DFT results

DD-PBE0 gives Al_{Sc}[0] (site 4 of 4) in ordered Sc0.875Al0.125N (Pmmm, orthorhombic) (32-atom cell) a computed widest gap near the Fermi level of 0.953 eV and a computed gap between filled and empty levels of 0.953 eV.
PET-OMat-S (machine-learned potential) gives MnCo3Al4 (P4/mmm) a bulk modulus of 162 GPa.
AM05 gives Mn_{Se}[0] in MnNiSe2O8 (P-3m1, trigonal) (36-atom cell, from the pure elements) (remark: not the ground state; doubtful: it includes the strain energy of another functional's geometry) a defect formation energy of -2.82 eV.
DFT (r2SCAN) gives Hf6FeCo2N6 (Fmmm, orthorhombic) a density of states within about 0.4 eV of the Fermi level of 0.228 states/eV per atom, a spin polarisation near the Fermi level of 21.43 % and an energy of mixing from Hf2CoN2 and Hf2FeN2 in the I4/mmm structure of 3.290 meV/atom.
hybrid DFT (HSE06) gives the (010) LaSeO3F surface (P21/m, monoclinic) (7.4 Å film) (remark: doubtful: the cells may differ in a second way, such as a distortion that only some of them made, so their differences needn't come from the stated change) an electron affinity of 1.51 eV.
hybrid DFT (HSE06) gives ordered Hf0.5Zr1.5Pt2AlBi (C2, monoclinic) (remark: doubtful: it includes the strain energy of another functional's geometry) an energy of mixing from Zr2Pt2AlBi and Hf2Pt2AlBi in the I-42d structure of -0.229 meV/atom.
DFT (PBEsol) gives Ti4WRu3 (P4/mmm) a volume of 14.5 Å³/atom.
BEEF-vdW predicts that a 2D sheet of Ta2NbMo2S10 (Cm, monoclinic) (2 layers) has a work function of 6.20 eV.
DFT (r2SCAN) gives Ge substituting for P (6-fold site) in SrHfP2 (R3m) (1 in 14) a substitution energy of 2.22 eV.
GAM gives V_{Si}[0] (next to 4 Si) in GeSi2 (P63/mmc, hexagonal) (36-atom cell) (remark: doubtful: the moment doesn't fit the electron count, so bands are partly filled on this k-mesh) a net spin moment of the cell of 0.612 μB and a largest spin moment on one atom of 0.075 μB.
hybrid DFT (HSE06) gives the (101) Cs2PoCl2Br4 surface (I4/mmm, tetragonal) (6.3 Å film) a computed smallest direct gap of 3.993 eV.
HSE06+D3(BJ) gives Bi_{S} in V2CS2 (R-3m, rhombohedral) (1 in 14) a density of states within about 0.4 eV of the Fermi level of 0.274 states/eV per atom.